Computed values

We ran rev-vdW-DF2//r2SCAN+rVV10 on the reaction Ge2H6(g) + Cl* → GeH3* + GeH3Cl(g) (exchange with a surface group; the two bonds swap partners) at a surface Si atom on Cl-covered Si(001)-2×1 (2.36 nm² cell) (remark: not checked against measurements) and found that its adsorption energy of the reactant before it reacts (negative values mean binding) is -0.21 eV and its overall reaction energy at the best site found, separated reactants to separated products is 0.09 eV.